When a Σ5 twist (100) grain boundary in Cu with its roomy atom taken out is calculated with r2SCAN (our DFT code, on a learned potential's structure, transmission mesh ang: 130), the specific resistance γR is 0.1847 fΩ m².

When a Σ17(410) copper grain boundary with sulfur atoms occupying interstices 1 and 3 is calculated with r2SCAN (CP2K, on a learned potential's structure), the specific resistance γR is 1.079 fΩ m².